Calculated properties

* D022 Pd3Nb: SevenNet-0 (machine-learned potential) E_form -0.43 eV atom⁻¹
* GeSn2N4 [P21/m, no. 11]: DFT (PBEsol) E_form 0.10 eV atom⁻¹